DFT results

With r2SCAN+rVV10, we obtain for the reaction Hf* + 4 F* + 4 SiI4(g) → Hf vacancy + HfI4(g) + 4 SiFI3(g) at a top Hf atom (originally bonded to 6 F) on HfF4 (100) (surface area of 1.52 nm² per cell) (remark: this method missed its lab check on which materials etch) an energy change of the overall reaction per etched atom of 2.67 eV.